{"formula": "Co3Pt5", "sg": "Cmmm", "case": "neutral Co vacancy defect (next to 4 Co and 8 Pt), 32-atom cell", "xc": "GGA-PBEsol", "density of states within about 0.4 eV of the Fermi level [states/eV per atom]": 1.250, "spin polarisation near the Fermi level [%]": -44.86, "net spin moment of the cell [μB]": 27.69, "largest spin moment on one atom [μB]": 1.964}
{"formula": "K2MgCoH6", "sg": "P-3", "xc": "HSE", "density of states within about 0.4 eV of the Fermi level [states/eV per atom]": 0.241}
{"formula": "Ni3Zn3Ga", "sg": "R-3m", "xc": "r²SCAN", "density of states within about 0.4 eV of the Fermi level [states/eV per atom]": 0.429}
{"formula": "Rh3Co7", "sg": "Cm", "xc": "GGA-PBEsol", "remark": "doubtful: it relaxed to a cell whose proportions differ from the given one's by over 8%", "density of states within about 0.4 eV of the Fermi level [states/eV per atom]": 1.183, "spin polarisation near the Fermi level [%]": -15.41, "largest spin moment on one atom [μB]": 1.797}